First-principles data

| formula | symmetry | system | method | r2SCAN ω_ln for hole doping of 0.1 per atom [meV] |
|---|---|---|---|---|
| MgZnSi2P4 | P2221 | carriers: holes, per-atom: 0.1 | r2SCAN | 19.6 |